First-principles data

When B on Si's site next to F on C's site in 4H-SiC (P63mc) (4H polytype, charge +1, spin 1/2, on the hexagonal site of Si and the quasi-cubic site of C, about C1 symmetry, nucleus: Si with 4 C at 1.89 to 1.92 Å, 3.11 Å from the atom with the most spin) is calculated with DD-PBE0 on HSE06 geometries (remark: this charge is never the stable one; the isotropic part lacks core polarization), the isotropic hyperfine interaction with the ²⁹Si nucleus is -106 MHz and the axial component b of the ²⁹Si hyperfine tensor (A∥ = a + 2b) is -0.92 MHz.

When a nearest-neighbor Li_i–V_Si pair in Si (charge +1, spin 1, about C3v symmetry, nucleus: Si with 3 Si at 2.32 to 2.35 Å and 1 Li at 2.48 Å, with the most spin, mean of 3 alike) is calculated with r²SCAN on HSE06 geometries (remark: the isotropic part lacks core polarization), the isotropic hyperfine interaction with the ²⁹Si nucleus is -55.2 MHz and the axial component b of the ²⁹Si hyperfine tensor (A∥ = a + 2b) is -22.3 MHz.